Computed values

Within ωB97X-D3(BJ), the gas-phase oxidative addition RuCl2(CO)2 + HI → RuHCl2I(CO)2 is found to have a Hirshfeld charge on the Ru in the product of 0.33 e.